crystal; symmetry; method; result
Sc6Ge2AsTe3; C2/m; r²SCAN; states at the Fermi level per eV per atom of its element (Te 5p) 0.047
NbPd₉Ga₂; #123; r²SCAN; "colour CIELAB (L*) 84; colour CIELAB (a*) -1; colour CIELAB (b*) 3; colour CIELAB (C*) 3"
TlCu₂O₄; #15; r²SCAN; net moment 0.00 μB per atom
K₆InO₄; #186; r²SCAN; "interband ε2 (3 eV) 0.11; interband ε2 (5 eV) 1.2"
IrPtGe₆S₂; #2; r²SCAN; "electrons per atom (filled shells, Ge 4p) 2.4; band centre from the Fermi level (filled shells, Ge 4p) -3.75 eV; electrons per atom (filled shells, S 3p) 4.4; band centre from the Fermi level (filled shells, S 3p) -4.24 eV"
ScRh2PtB; P4/mmm; r²SCAN; "sunlight absorbed by an opaque piece 44 %; daylight through a 10 nm film 14 %; width of hyperbolic range 0.00 eV; mean interband ε2 from 800 to 2500 nm 24"
GePTe; #52; r2SCAN+rVV10; "mean Bader charge (Ge) 0.54 e; mean Bader charge (P) -0.31 e; mean Bader charge (Te) -0.23 e"
AuSCl; #2; r2SCAN+rVV10; energy of formation -0.26 eV per atom
CuPuH2Cl8; P-1; r2SCAN+U+rVV10; magnetisation 0.13 T
AgCrO₂; #13; r2SCAN with spin–orbit coupling; "orbital moments (spins along [401], Cr) -0.023 μB; orbital moments (spins along [0.07 0 1], Cr) -0.024 μB"
Mg2CoO4; Fd-3m; r2SCAN+U; net moment 0.00 μB per atom
V₃Cu₂; #139; r²SCAN; volume 12.8 Å³ per atom